DFT results

CCSD(T)//ωB97X-D3(BJ) predicts that the gas-phase dissociative ionization e⁻ + PH2(SiMe3) → PH(SiMe3)⁺ (rearranged) + H + 2 e⁻ (remark: not checked against measurements) has a 0 K thermochemical limit for the reaction of 10.72 eV.
r2SCAN-D4//ωB97X-D3(BJ) gives the gas-phase dissociative ionization e⁻ + YCl2(OiPr) → YCl(OiPr)⁺ + Cl + 2 e⁻ (remark: not checked against measurements) a 0 K thermochemical limit for the reaction of 11.11 eV.
CCSD(T)//ωB97X-D3(BJ) gives the gas-phase dissociative ionization e⁻ + W(O)Me → WO + CH3⁺ + 2 e⁻ (remark: not checked against measurements; a ground state's spin is unsure) a 0 K thermochemical limit for the reaction of 12.34 eV.
PBE0-D3(BJ)//ωB97X-D3(BJ) gives the gas-phase dissociative electron attachment e⁻ + Sb(NMe2)3 → Sb(NMe2)2⁻ + NMe2 (remark: not checked against measurements) a 0 K thermochemical limit for the reaction of 1.18 eV.
CCSD(T)//ωB97X-D3(BJ) gives electron-impact ion-pair formation of Cd⁺ and Cl⁻ from gas-phase CdCl (remark: not checked against measurements) a 0 K thermochemical limit for the reaction of 7.24 eV.
CCSD(T)//ωB97X-D3(BJ) gives the gas-phase ion-pair formation e⁻ + GeMe(OH) → GeMe⁺ + OH⁻ + e⁻ (remark: not checked against measurements) a 0 K thermochemical limit for the reaction of 9.67 eV.
PBE0-D3(BJ)//ωB97X-D3(BJ) gives the gas-phase dissociative electron attachment e⁻ + SOCl → SO⁻ + Cl (remark: not checked against measurements) a 0 K thermochemical limit for the reaction of 1.38 eV.
r2SCAN-D4//ωB97X-D3(BJ) gives the gas-phase ion-pair formation e⁻ + ZnEt2(SMe2) → ZnEt(SMe2)⁺ + C2H5⁻ + e⁻ (remark: not checked against measurements) a 0 K thermochemical limit for the reaction of 8.04 eV.